Simulation summary

formula  symmetry  system  functional  intraband plasma frequency [eV]
ThPt2Ge2  P4/nmm, no. 129  -  r2SCAN, from the optical spectrum  4.23
Ti3AsN2  P63/mmc  -  r2SCAN, from the optical spectrum  4.52
GaTa4Te4Se4  F-43m, no. 216  wavelength: 633, thickness: 10  r2SCAN+rVV10, from the optical spectrum  0.62
TiZnGa2  P4/mmm, no. 123  -  r2SCAN, from the optical spectrum  5.33
Cr5SiB2  I4/mcm, no. 140  -  r2SCAN, from the optical spectrum  1.91
Ni3GeS  Pmc2_1, no. 26  -  r2SCAN+rVV10, from the optical spectrum  2.91
Sc8CoCu2  C2/m, no. 12  -  r2SCAN, from the optical spectrum  1.49
Pd6Ag3Ge  P2_1/m, no. 11  -  r2SCAN, from the optical spectrum  4.13
Y3S4  C2/m, no. 12  -  r2SCAN+rVV10, from the optical spectrum  3.16
ThMn2Ge2  I4/mmm  -  r2SCAN, from the optical spectrum  2.36
Ho2FeAl3  R-3m, no. 166  -  r2SCAN+rVV10, from the optical spectrum  4.01
Fe4Pt5  I4/mmm, no. 139  -  r2SCAN, from the optical spectrum  5.33
Mn3Fe  Immm, no. 71  -  r2SCAN, from the optical spectrum  3.02
Ti4CuO2  Cmcm, no. 63  wavelength: 633, thickness: 10  r2SCAN, from the optical spectrum  3.06
Zr5Ga4  P6_3/mcm, no. 193  -  r2SCAN, from the optical spectrum  2.63
Ba12In3O4  Im-3, no. 204  -  r2SCAN+rVV10, from the optical spectrum  1.71